DFT results

| Compound | Symmetry | System | Functional | Remark | Result |
|---|---|---|---|---|---|
| wurtzite aluminium nitride | - | germanium-on-aluminum substitution, charge -1, no free-carrier scattering, averaged over directions | HSE06 (partly with r2SCAN force constants) + T-matrix and Boltzmann transport | the same calculation in r2SCAN missed its lab check on dopants that give free carriers; the defect's scattering is probably a little low | κ_L at 300 K with 1 × 10¹⁷ defects/cm³ 337 W/m·K; lattice component of the thermal conductivity at 300 K with 1 × 10¹⁸ defects per cm³ 319 W/m·K; lattice heat conductivity for 1 × 10¹⁹ defects per cubic centimeter at 300 K 244 W/m·K; lattice heat conductivity for 1 × 10²⁰ defects per cubic centimetre at 300 K 105 W/m·K; 300 K lattice thermal conductivity at a defect density of 1E21 cm-3 29.5 W/m·K |
| wurtzite beryllium monoxide | - | nitrogen-on-oxygen substitution, charge -1, no free-carrier scattering, 1e20 defects/cm³, averaged over directions | HSE06 (partly with r2SCAN force constants) + T-matrix and Boltzmann transport | the same calculation in r2SCAN missed its lab check on dopants that give free carriers; the defect's scattering is probably a little low; the change in the bonds probably reaches beyond the atoms calculated | κ_ph at 300 K for a 20 nm phonon-boundary scattering length 53.6 W/m·K; κ_ph at 300 K for a 100 nm phonon-boundary scattering length 144 W/m·K; κ_ph at 300 K for a 1000 nm phonon-boundary scattering length 264 W/m·K |
| 4H-carborundum | - | tungsten-on-silicon substitution, 4H polytype, quasi-cubic (k) Si site, neutral, 2 unpaired electrons, averaged over directions | HSE06 (partly with r2SCAN force constants) + T-matrix and Boltzmann transport | the same calculation in r2SCAN missed its lab check; leaves out scattering by the defect's spin or reorientation; from a small supercell, whose images affect the defect strongly | κ_L at 300 K with 1 × 10¹⁷ defects/cm³ 463 W/m·K; lattice component of the thermal conductivity at 300 K with 1 × 10¹⁸ defects per cm³ 422 W/m·K; lattice heat conductivity for 1 × 10¹⁹ defects per cubic centimeter at 300 K 313 W/m·K; lattice heat conductivity for 1 × 10²⁰ defects per cubic centimetre at 300 K 140 W/m·K |
| boron nitride | F-43m, No. 216 | interstitial hydrogen, charge -1, no free-carrier scattering, 1e20 defects/cm³ | HSE06 (partly with r2SCAN force constants) + T-matrix and Boltzmann transport | the same calculation in r2SCAN missed its lab check on dopants that give free carriers; the defect's scattering is probably a little low | κ_ph at 300 K for a 20 nm phonon-boundary scattering length 57.8 W/m·K; κ_ph at 300 K for a 100 nm phonon-boundary scattering length 142 W/m·K; κ_ph at 300 K for a 1000 nm phonon-boundary scattering length 273 W/m·K |